DFT results

crystal  symmetry  case  method  remark  result  observed
4H-Si  P63/mmc  -  PET-MAD-S 1.6 (machine-learned potential)  -  lowest optical phonon at the zone centre (negative if imaginary) 93.92 cm⁻¹  -
hcp lanthanum  -  hcp (A3) input geometry  PET-OMAD-S (machine-learned potential)  doubtful: it relaxed to a cell whose proportions differ from the given one's by over 8%  energy relative to the bcc structure -59.93 meV/atom  -
BaPbTiSnO6  P42/mmc  -  PBE  -  lattice constant a 5.759 Å; lattice constant c 8.148 Å; density 7.460 g/cm³; mean distance to the nearest neighbour 2.174 Å; shortest distance from Ti to its first shell of neighbours 1.985 Å; longest distance from Ti to its first shell of neighbours 1.986 Å  -
Sr2HfRuO6  P4/mcc  -  LDA  -  volume 12 Å³/atom  -
Bi3TiAl2O9  P4/mmm  under an applied pressure of 12 GPa  r2SCAN  -  density of states within about 0.4 eV of the Fermi level 0.181 states/eV per atom  -
CdSb (cadmium antimonide)  Pbca  biaxially strained by +1.5% in the (001) plane  PBE  -  lattice constant a 6.700 Å; lattice constant b 8.540 Å; lattice constant c 8.614 Å; density 6.311 g/cm³; mean distance to the nearest neighbour 2.866 Å; shortest distance from Sb to its first shell of neighbours 2.861 Å  CdSb (Pbca): a = 6.471 Å (286 K, on the paper's own axes); unstrained CdSb (Pbca): density 6.92 g/cm³ (300 K)
La2O2Bi2Se3S  -  atomically thin sheet  HSE06  doubtful  ionization potential 5.4 eV  -
Ca2RuO4 (dicalcium ruthenate)  Cmce  +0.75% [010] uniaxial strain  PBEsol  -  longest distance from O to its first shell of neighbours 2.249 Å; mean transverse strain -0.269 %  -